Simulation summary

V2Ir (I4/mmm) | DFT-PBEsol | density of states within about 0.2 eV of the Fermi energy: 1.173 states/eV per atom | mean Fermi velocity ⟨v$_{F}$⟩: 3.309 10⁵ m/s | Hill shear modulus: 96.29 GPa | Young's modulus (Voigt–Reuss–Hill average): 257.8 GPa | C$_{11}$: 367.7 GPa | C$_{12}$: 237.0 GPa